Simulation summary

Calculations on diffusion of the Cu vacancy along the coincidence interface of Al-terminated θ-CuAl2(001) with N-terminated WC-type TaN(0001) (matched at 3:15 surface cells, rotated by 15°, TaN strained by 0.1% and -3.7%) with RPBE (remark: the same calculation in r2SCAN missed its lab check; an idealized interface) yield a segregation energy referenced to the identical defect in bulk CuAl2 (negative values favor segregation) of -0.55 eV.